[r2SCAN meta-GGA] low-pressure magnesium boronitride, Pd replacing B, on 1 of 8 sublattice sites: substitutional energy = 5.84 eV
[HSE06 hybrid DFT] LaRuSbO6 [P312], Bi substituting for Ru, 1 in 6: substitutional energy = 1.77 eV
[PET-OMat-S (machine-learned potential)] TiTa3Co8 [P-4m2], Zr substituting for Ta (next to 12 Co and 4 Ta), 1 in 6: substitutional energy = -0.17 eV
[SevenNet-l3i5 (machine-learned potential)] FeSi-type ruthenium monosilicide, Tc replacing Ru, on 1 of 16 sublattice sites: substitutional energy = 0.21 eV
[MACE-MPA-0 (machine-learned potential)] Sn₂Ge₉Si [#156], Al replacing Sn (site 1 of 2), on 1 of 8 sublattice sites: substitutional energy = -0.15 eV
[DFT (PBEsol)] CrN₂ (chromium dinitride) [#194], Nb replacing Cr, on 1 of 18 sublattice sites: substitutional energy = 0.65 eV
[PET-OMat-S (machine-learned potential)] UAs (uranium monoarsenide) [#225], Zn replacing As, on 1 of 16 sublattice sites: substitutional energy = 3.41 eV
[TM] Sc₃GaO₆ [#148], Pb replacing Sc, on 1 of 12 sublattice sites (remark: doubtful: it includes the strain energy of another functional's geometry): substitutional energy = 7.51 eV
[r²SCAN+SOC] AgAl₅ [#123], Ga replacing Al (site 1 of 3), on 1 of 20 sublattice sites: substitutional energy = 0.19 eV
[DFT (PBEsol)] W₃MoGeSi₇ [#44], Zr replacing W (next to 1 Ge and 9 Si), on 1 of 9 sublattice sites: substitutional energy = 0.15 eV
[SevenNet-0 (machine-learned potential)] Heusler HfNi2Al [Fm-3m], Ti substituting for Hf, 1 in 8: substitutional energy = -0.10 eV
[SevenNet-0+D3(BJ) (machine-learned potential)] CaMgSc₄O₈ [#160], Ag replacing Ca, on 1 of 4 sublattice sites (remark: doubtful): substitutional energy = 6.26 eV
[SevenNet-l3i5 (machine-learned potential)] Na2LiScCl6 [R3], Sr substituting for Na (site 2 of 2), 1 in 6: substitutional energy = -1.63 eV
[SevenNet-l3i5 (machine-learned potential)] Ti₂Pd₃ [#12], Ag replacing Ti, on 1 of 12 sublattice sites: substitutional energy = 1.07 eV
[MACE-MPA-0 (machine-learned potential)] TlCuPSe₃ [#14], In replacing Tl, on 1 of 8 sublattice sites: substitutional energy = 0.33 eV
[SCAN] Li₄SeO₅ [#15], vanadium replacing Se, on 1 of 4 sublattice sites (remark: doubtful: it includes the strain energy of another functional's geometry): substitutional energy = -4.62 eV
[PET-OMat-S (machine-learned potential)] LaPt₂SnP [#67], As replacing P, on 1 of 6 sublattice sites: substitutional energy = 0.36 eV
[rVV10] Hf₂ZrTaS₈ [#10], La replacing Hf (site 1 of 2), on 1 of 4 sublattice sites: substitutional energy = 1.06 eV
[HSE06 hybrid DFT] Y₅Zn₂Bi [#140], Li replacing Zn, on 1 of 8 sublattice sites (remark: doubtful: it includes the strain energy of another functional's geometry): substitutional energy = 1.30 eV
[r²SCAN+D3(BJ)] ZrGeSSe3 [Cmc21], Y substituting for Zr, 1 in 6: substitutional energy = 0.05 eV
[HSE06 hybrid DFT] SO3 [P21/c], Fe substituting for S, 1 in 8 (remark: doubtful: it includes the strain energy of another functional's geometry): substitutional energy = 3.01 eV
[PET-OMat-S (machine-learned potential)] Cu2ZnSnS4 [I-4], Si substituting for S, 1 in 16: substitutional energy = 2.42 eV
[r²SCAN+D3(BJ)-ATM] NbS₂Br₂, I replacing Br in a sheet, on 1 of 12 sublattice sites (remark: doubtful: it includes the strain energy of another functional's geometry): substitutional energy = 0.54 eV
[r2SCAN meta-GGA] PtS (platinous sulfide) [#84], Sb replacing Pt (site 2 of 3), on 1 of 16 sublattice sites: substitutional energy = 1.45 eV
[DFT (PBEsol)] Ti3Si [Pm-3n], Hf substituting for Ti, 1 in 24: substitutional energy = 0.40 eV
[HSE06 hybrid DFT] BaNb₇O₉ [#123], C replacing O (site 1 of 4), on 1 of 18 sublattice sites: substitutional energy = 5.88 eV
[r²SCAN+SOC] Au₅AgGa [#123], Al replacing Ga, on 1 of 4 sublattice sites (remark: doubtful: it includes the strain energy of another functional's geometry): substitutional energy = -0.62 eV
[PET-MAD-S 1.6 (machine-learned potential)] Nb₂S [#12], N replacing S (site 1 of 2), on 1 of 12 sublattice sites: substitutional energy = 1.40 eV
[r2SCAN meta-GGA] CdIn₂O₄ (cadmium indium oxide) [#141], W replacing Cd, on 1 of 4 sublattice sites: substitutional energy = 3.03 eV
[DFT-LDA] LaYAl₂ [#123], Ge replacing Al, on 1 of 16 sublattice sites (remark: doubtful: it includes the strain energy of another functional's geometry): substitutional energy = -0.52 eV
[vdW-DF-cx] InSiTe₃ [#162], Rh replacing Te, on 1 of 18 sublattice sites (remark: doubtful: it includes the strain energy of another functional's geometry): substitutional energy = 1.89 eV
[HSE06 hybrid DFT] RbZn₂BO₃Br₂ [#155], Se replacing Br, on 1 of 8 sublattice sites (remark: doubtful: it includes the strain energy of another functional's geometry): substitutional energy = 2.59 eV